Simulation summary

formula & space group & system & theory & remark & result \\
\hline
tungsten(IV) selenide & - & knocked-on tungsten atom, 2H polytype, bonded to 6 Se, 150-atom cell at 0 K, at r2SCAN+rVV10's lattice, kicked along [-0.32 1 -0.68 -0.47], 16° from pointing at a bonded neighbour, on a line that passes 0.7 Å from the Se atom 2.4 Å ahead, one trajectory after a recoil of 29.7 eV & r2SCAN molecular dynamics & - & instantaneous KE of the primary recoil (t = 94.43 fs) 3.71 eV; instantaneous KE of the primary recoil (t = 142.3 fs) 1.89 eV; instantaneous KE of the primary recoil (t = 209.8 fs) 0.71 eV; instantaneous KE of the primary recoil (t = 318.81 fs) 0.07 eV; instantaneous KE of the primary recoil (t = 469.8 fs) 0.23 eV; instantaneous KE of the primary recoil (t = 709.74 fs) 0.06 eV \\
aluminium trifluoride & - & knocked-on aluminum atom, α-AlF3 structure, bonded to 6 F, 176-atom cell at 0 K, kicked along [0.3 0.7 -1 0.59], 9° from pointing at a bonded neighbour, on a line that passes 0.3 Å from the F atom 1.8 Å ahead, one trajectory after a recoil of 67.5 eV & r2SCAN molecular dynamics & - & instantaneous KE of the primary recoil (t = 3.59 fs) 47.17 eV; instantaneous KE of the primary recoil (t = 5.23 fs) 18.85 eV; instantaneous KE of the primary recoil (t = 7.05 fs) 8.09 eV; instantaneous KE of the primary recoil (t = 10.76 fs) 6.12 eV; instantaneous KE of the primary recoil (t = 15.86 fs) 5.18 eV; instantaneous KE of the primary recoil (t = 24.25 fs) 4.13 eV \\
indium gallium arsenide InGaAs$_{2}$ & - & knocked-on indium atom, CuAu-ordered zinc blende structure, bonded to 4 As, 144-atom cell at 0 K, kicked along [-0.48 -0.73 1], 14° from pointing at a bonded neighbour, on a line that passes 0.6 Å from the As atom 2.5 Å ahead, one trajectory after a recoil of 10.9 eV & r2SCAN molecular dynamics & - & instantaneous KE of the primary recoil (t = 76.12 fs) 0.56 eV; instantaneous KE of the primary recoil (t = 113.61 fs) 0.39 eV; instantaneous KE of the primary recoil (t = 166.11 fs) 0.05 eV; instantaneous KE of the primary recoil (t = 248.61 fs) 0.33 eV; instantaneous KE of the primary recoil (t = 376.11 fs) 0.21 eV; instantaneous KE of the primary recoil (t = 556.11 fs) 0.29 eV \\
AlAs & F-43m & recoiling As atom, bonded to 4 Al, 144-atom cell at 0 K, kicked along [0.75 0.4 1], 54° from pointing at a bonded neighbour, on a line that passes 1.4 Å from the As atom 3.8 Å ahead, one trajectory after a recoil of 17.2 eV & r2SCAN molecular dynamics & - & instantaneous KE of the primary recoil (t = 6.4 fs) 16.43 eV; instantaneous KE of the primary recoil (t = 8.13 fs) 16.05 eV; instantaneous KE of the primary recoil (t = 13.45 fs) 14.72 eV; instantaneous KE of the primary recoil (t = 19.02 fs) 13.43 eV; instantaneous KE of the primary recoil (t = 26.86 fs) 11.73 eV; instantaneous KE of the primary recoil (t = 40.01 fs) 8.02 eV \\
tungsten(IV) sulfide & - & knocked-on tungsten atom, 2H polytype, bonded to 6 S, 150-atom cell at 0 K, at r2SCAN+rVV10's lattice, kicked along [1 -0.71 -0.29 -0.73], 24° from pointing at a bonded neighbour, on a line that passes 1.0 Å from the S atom 2.2 Å ahead, one trajectory after a recoil of 18.8 eV & r2SCAN molecular dynamics & - & instantaneous KE of the primary recoil (t = 10.43 fs) 15.80 eV; instantaneous KE of the primary recoil (t = 13.19 fs) 14.17 eV; instantaneous KE of the primary recoil (t = 19.23 fs) 10.49 eV; instantaneous KE of the primary recoil (t = 29.25 fs) 6.83 eV; instantaneous KE of the primary recoil (t = 41.56 fs) 5.46 eV; instantaneous KE of the primary recoil (t = 62.91 fs) 5.03 eV \\
boron nitride & F-43m & knocked-on boron atom, bonded to 4 N, 184-atom cell at 0 K, kicked along [-1 -0.72 0.65], 11° from pointing at a bonded neighbour, on a line that passes 0.3 Å from the N atom 1.5 Å ahead, one trajectory after a recoil of 35.7 eV & r2SCAN molecular dynamics & - & instantaneous KE of the primary recoil (t = 2.23 fs) 26.49 eV; instantaneous KE of the primary recoil (t = 3.15 fs) 14.53 eV; instantaneous KE of the primary recoil (t = 4.73 fs) 3.58 eV; instantaneous KE of the primary recoil (t = 6.76 fs) 4.59 eV; instantaneous KE of the primary recoil (t = 10.13 fs) 3.95 eV; instantaneous KE of the primary recoil (t = 15.3 fs) 0.21 eV \\
aluminium antimonide & F-43m & knocked-on antimony atom, bonded to 4 Al, 144-atom cell at 0 K, kicked about 3° off [-1-1-1], 3° from pointing at a bonded neighbour, on a line that passes 0.1 Å from the Al atom 2.7 Å ahead, one trajectory after a recoil of 10.9 eV & r2SCAN molecular dynamics & - & instantaneous KE of the primary recoil (t = 76.98 fs) 0.40 eV; instantaneous KE of the primary recoil (t = 113.46 fs) 0.09 eV; instantaneous KE of the primary recoil (t = 170.18 fs) 0.04 eV; instantaneous KE of the primary recoil (t = 257.84 fs) 0.15 eV; instantaneous KE of the primary recoil (t = 384.45 fs) 1.23 eV; instantaneous KE of the primary recoil (t = 574.37 fs) 0.01 eV \\
hafnium(IV) oxide & - & knocked-on hafnium atom, monoclinic baddeleyite structure, axes a < b < c, β = 99°, bonded to 7 O, 192-atom cell at 0 K, kicked along [-0.66 0.46 -1], 10° from pointing at a bonded neighbour, on a line that passes 0.4 Å from the O atom 2.2 Å ahead, one trajectory after a recoil of 61.6 eV & r2SCAN molecular dynamics & - & instantaneous KE of the primary recoil (t = 93.93 fs) 3.70 eV; instantaneous KE of the primary recoil (t = 138.92 fs) 0.40 eV; instantaneous KE of the primary recoil (t = 207.36 fs) 0.21 eV; instantaneous KE of the primary recoil (t = 309.34 fs) 0.17 eV; instantaneous KE of the primary recoil (t = 463.69 fs) 0.36 eV; instantaneous KE of the primary recoil (t = 694.69 fs) 0.06 eV \\
diantimony tritelluride & - & knocked-on antimony atom, tetradymite structure, bonded to 6 Te, 140-atom cell at 0 K, at r2SCAN+rVV10's lattice, kicked along [-0.84 1 -0.16 -0.28], 14° from pointing at a bonded neighbour, on a line that passes 0.8 Å from the Te atom 3.1 Å ahead, one trajectory after a recoil of 10.9 eV & r2SCAN molecular dynamics & - & instantaneous KE of the primary recoil (t = 80.01 fs) 0.63 eV; instantaneous KE of the primary recoil (t = 119.51 fs) 0.12 eV; instantaneous KE of the primary recoil (t = 174.31 fs) 0.18 eV; instantaneous KE of the primary recoil (t = 255.75 fs) 0.82 eV; instantaneous KE of the primary recoil (t = 383.25 fs) 0.02 eV; instantaneous KE of the primary recoil (t = 578.25 fs) 0.12 eV \\
disilicon dinitride oxide & - & knocked-on oxygen atom, sinoite structure, axes c < b < a, bonded to 2 Si, 200-atom cell at 0 K, kicked along [-0.15 1 0.99], 64° from pointing at a bonded neighbour, on a line that passes 0.7 Å from the O atom 3.3 Å ahead, one trajectory after a recoil of 15.7 eV & r2SCAN molecular dynamics & - & instantaneous KE of the primary recoil (t = 28.48 fs) 1.44 eV; instantaneous KE of the primary recoil (t = 41.82 fs) 0.76 eV; instantaneous KE of the primary recoil (t = 62.89 fs) 0.25 eV; instantaneous KE of the primary recoil (t = 93.68 fs) 0.08 eV; instantaneous KE of the primary recoil (t = 138.55 fs) 0.05 eV; instantaneous KE of the primary recoil (t = 209.64 fs) 0.15 eV \\
indium gallium zinc oxide & - & knocked-on oxygen atom, layered, Ga/Zn-ordered structure, axes b < a < c, bonded to 1 Ga and 3 In, 182-atom cell at 0 K, kicked about 3° off [100], 62° from pointing at a bonded neighbour, on a line that passes 0.9 Å from the In atom 3.9 Å ahead, one trajectory after a recoil of 14.3 eV & r2SCAN molecular dynamics & may be off, as a trajectory didn't conserve energy well & instantaneous KE of the primary recoil (t = 313.16 fs) 0.07 eV \\